CuF (I4/mmm) was studied in r2SCAN+rVV10, where its lowest zone-center optical phonon frequency (negative if imaginary) equals 55.60 cm^-1. RbHgScF₆ (P312) (under uniaxial strain of -2.4% in the [11-20] direction) was studied in SOGGA11-X, where its calculated minimum vertical band gap equals 7.731 eV. Within r2SCAN+SOC, LaScSbTe (R3m) is found to have a mean atomic volume of 29.9 Å³ per atom. Within DD-r2SCANH, Na₄AuBr₂Cl (P2/m) is found to have a calculated E_gap of 4.10 eV. Within DFT-LDA, Ba2ScZrO6 (Fm-3m) is found to have a mean atomic volume of 14.1 Å³ per atom. Sc₆Sb₂PS₃ (C2/m) was studied in r2SCAN meta-GGA, where its average distance from the Sb site to its 6 nearest neighbors equals 2.850 Å. Within HSE06 hybrid DFT, LuTa2Ru3 (P4/mmm) is found to have a calculated E_gap of 0.00 eV. Ta₅Re (P4/mmm) was studied in HSEsol, where its lowest zone-center optical phonon frequency (negative if imaginary) equals 79.80 cm^-1. Within HSE06 hybrid DFT, Na₂YScTe₄ (P2/m) is found to have a frequency of the highest optical mode at Γ in the computed cell of 231.8 cm^-1. BeSe (P4₂/mnm) was studied in N12, where its mean atomic volume equals 17.3 Å³ per atom. W₃VCN (Imm2) ((010) biaxial strain, ε = +3%) was studied in HSE12s, where its density of states within about 0.2 eV of the Fermi energy equals 0.257 states/eV per atom, its elastic strain energy equals 48.48 meV/atom and its average in-plane stress (tensile positive) equals 20.96 GPa. Within rVV10, Ti₃S₅Se (Cm) is found to have a K0 of 41 GPa.